compound, symmetry, system, theory, result
Ti8Si16O47S, P1, -, r2SCANh, calculated energy gap 3.34 eV
ZnBe₃Po₄ (110) surface, P4̄3m, -, r2SCAN, specific surface energy 0.30 J m⁻²
SnCuCoHf, F4̄3m, -, r2SCAN, calculated Eg^dir 0.25 eV
In₂CdGeN₄, I4̄, -, r2SCAN, magnetic moment 0.00 Bohr magnetons per atom
Pt₂SbTe₃, P3̄m1, -, r2SCAN, shear modulus μ 29 GPa; elastic modulus 75 GPa
Ca2Al2O5, Ima2, -, HSE06, calculated energy gap 5.34 eV
AlAsO4, P21/c, "neutral O vacancy, O-rich", r2SCAN, formation energy E_f 2.87 eV
Mo₂O₅F₂, P1, -, r2SCAN+U+rVV10, formation energy from the elements -2.04 eV atom⁻¹